Calculated properties

Compound & Symmetry & System & Theory & Remark & Result & experiment \\
\hline
Ga$_{2}$Sc$_{3}$N$_{5}$ & C2/m & - & PET-OMAD-S (machine-learned potential) & - & ΔE$_{f}$ -1.3 eV per atom & - \\
Na$_{4}$SiGeO$_{6}$ & Cm & at p = 3 GPa & PBE & - & d$_{max}$ from Na to its first coordination shell 2.598 Å; ΔV/V$_{0}$ -4.595 % & - \\
CuAg$_{2}$Co & P$\bar{6}$m2 & - & PET-OMat-S (machine-learned potential) & without LO-TO splitting & highest optical phonon frequency at Γ 211 cm-1 & - \\
Co$_{6}$HfGe$_{4}$Si$_{2}$ & P$\bar{6}$m2 & ε$_{biax}$ = -1% in the (11$\bar{2}$0) plane & r2SCAN & - & cell length a 4.931 Å; unit-cell edge length c 7.506 Å; mass density 9.155 g/cm³; mean NN distance 2.369 Å; shortest Si–neighbor distance in the first coordination shell 2.334 Å; d$_{max}$ from Si to its first coordination shell 2.356 Å & - \\
Lu4La2Mn23 & Imm2 & - & PBE & - & calculated lowest unoccupied minus highest occupied band energy on the Brillouin-zone sampling grid (can exceed the band gap, 0 if smaller than 0.1 eV) 0.00 eV & - \\
WO$_{3}$ & P4/nmm & - & PBEsol & doubtful: it includes the strain energy of another functional's geometry & energy relative to the P1 phase -36.80 meV/atom & - \\
BiAuLi$_{2}$ & F$\bar{4}$3m & - & r2SCAN+SOC & - & calculated energy band gap 0.0 eV & - \\
YSc4GaN6 & P4mm & - & PBEsol & doubtful: the gap is so narrow that the bands may be crossed or inverted & calculated direct band gap 0.020 eV & - \\
Nb$_{2}$TaCN$_{2}$ & Imm2 & under biaxial strain of +3% in the (001) plane, other dimensions fixed & PBEsol & - & mean density of states in a window of roughly ±0.2 eV centred on E$_{F}$ 0.379 states/eV per atom; E(ε) − E(0) 43.01 meV/atom; average of the two in-plane principal stresses (tension taken as positive) 20.16 GPa & - \\
CoPtNi2 & C2/m & - & PET-OMat-S (machine-learned potential) & - & mean atomic volume 12 A^3/atom & - \\
In$_{4}$Se$_{3}$S & P3m1 & -1% axial strain in the [1$\bar{1}$00] direction & PBE+D3(BJ) & - & mean atomic volume 28 A^3/atom & - \\
Ni$_{3}$Pt$_{2}$Co$_{3}$ & P4mm & - & PET-OMat-S (machine-learned potential) & - & arithmetic mean of the Voigt and Reuss shear moduli 98.88 GPa; Hill Young's modulus E$_{H}$ 246.2 GPa; elastic modulus C$_{11}$ 246.1 GPa; elastic modulus C$_{12}$ 121.0 GPa; elastic modulus C$_{13}$ 117.3 GPa; elastic modulus C$_{33}$ 244.3 GPa & - \\
B2 WMo & Pm-3m & - & r2SCAN & - & mean atomic volume 16 A^3/atom & - \\
Pd$_{3}$Mg$_{2}$O$_{8}$ & P6$_{3}$mc & - & r2SCAN+rVV10 & doubtful: the k-points may have missed a band edge, or a crossing of bands & electron effective mass 1.30 m_e & - \\
TiO$_{2}$ & P4$_{2}$/nmc & - & PBE+U & - & electron effective mass 0.87 m_e & TiO2 (anatase, I41/amd): electron mass = 1 m_e (approximate) \\
ZnCdTe$_{2}$ & R3m & at p = 0.5 GPa & PBE & - & lowest Γ-point phonon frequency excluding acoustic modes (imaginary reported as negative) 32.24 cm-1 & - \\
W$_{3}$ZrSi$_{8}$ & Amm2 & - & PBEsol & - & mean atomic volume 15 A^3/atom & - \\
SnPdNiIn & P3m1 & keeping the AgNiPdSn lattice & PBEsol & - & mean NN distance 2.555 Å; mean bond length between the In site and its 12 nearest neighbours 2.967 Å & - \\
In$_{3}$NSb$_{2}$ & P3m1 & - & MACE-MPA-0 (machine-learned potential) & - & mean atomic volume 29 A^3/atom & - \\
33R-SiC & R3m & -1.6% uniaxial strain along [0001] & HSE06 & - & calculated energy band gap 2.8 eV & unstrained SiC (33R, R3m): band gap = 3.0 eV (4.2 K) \\
MnBiS3 & C2/m & - & LDA & - & electron effective mass 0.58 m_e & - \\
SnInAg$_{2}$ & P$\bar{6}$m2 & +1.5% axial strain in the [0001] direction & PBE & - & mean atomic volume 22 A^3/atom & - \\
Al$_{5}$PAs$_{4}$ & I$\bar{4}$ & ε$_{biax}$ = -3% in the (001) plane & GFN1-xTB (tight binding) & - & lowest Γ-point phonon frequency excluding acoustic modes (imaginary reported as negative) 86.04 cm-1 & - \\
W4S3Se4Te & Cm & - & GFN1-xTB (tight binding) & doubtful: it relaxed to a cell whose proportions differ from the given one's by over 8% & directionally averaged hole effective mass (harmonic mean) 0.760 m_e & - \\